HSE06, with the vacuum from r2SCAN+rVV10 predicts that orthorhombic AgNbO7Se2(100) (Cmcm) has an electron affinity by HSE06 at the most stable face of 2.87 eV.
HSE06, with the vacuum from r2SCAN+rVV10 gives monoclinic Nb2TeSe2O13(001) (C2) an electron affinity by HSE06 at the most stable face of 6.88 eV.